Simulation summary

1. Sn7Hf5O24 (Pmmm), H_i: the study of a defect in DD-RSH-CAM (with r2SCAN+rVV10's lattice and size correction) DD-RSH-CAM depth of the defect's deepest level from the nearer band edge 0.17 eV, H_i donor transition level below the CBM, calculated with DD-RSH-CAM 0.17 eV, E_f(H_i⁺) at the VBM (DD-RSH-CAM, relative to H2 gas) -3.16 eV